According to r2SCAN on r2SCAN+rVV10 geometries, reacted acetylacetone (enol) (split into C5H7O2 (with no bond to the surface) and H (on N)) on (10-10) surface of β-Si3N4 with NH2 and NH coverages of 4.5 and 4.5 nm⁻² (at a coverage of 0.76/nm²) (remark: other products may be lower) has a vacuum level (VL) shift due to the adsorbate, referenced to the adsorbate-free surface of -0.03 eV.

According to r2SCAN on r2SCAN+rVV10 geometries, reacted TaF5 (turned into ClF5Ta (with Cl from the slab, on Si)) on dimerized Si(100) (2×1) with a monolayer of Cl, one on each dimer atom (at a coverage of 0.85/nm²) (remark: other products may be lower) has a vacuum level (VL) shift due to the adsorbate, referenced to the adsorbate-free surface of 0.28 eV.

According to r2SCAN on r2SCAN+rVV10 geometries, reacted WF6 (split into F5H2NW (with NH2 from the slab, on Hf and O) and F (on Hf)) on aminated monoclinic HfO2(001) (bridging NH2: 3.8 nm⁻², bridging OH: 3.8 nm⁻²) (at a coverage of 0.95/nm²) (remark: the surface is metastable, as it has a lower form; other products may be lower) has a vacuum level (VL) shift due to the adsorbate, referenced to the adsorbate-free surface of 0.42 eV.

At the r2SCAN on r2SCAN+rVV10 geometries level, reacted SiMe3Cl (split into C3H9Si (on F) and Cl (on Ga)) on β-Ga2O3(010) fluorinated with 2.9 terminal F and 8.7 bridging F per nm² (at a coverage of 0.73/nm²) (remark: the surface is metastable, as it has a lower form; other products may be lower) shows a vacuum level (VL) shift due to the adsorbate, referenced to the adsorbate-free surface of -0.86 eV.

At the r2SCAN on r2SCAN+rVV10 geometries level, intact adsorbed acetic acid on bare hexagonal La2O3(0001) (coverage 0.83 per nm²) (remark: at best metastable, as a reacted form is lower) shows a vacuum level (VL) shift due to the adsorbate, referenced to the adsorbate-free surface of 0.08 eV.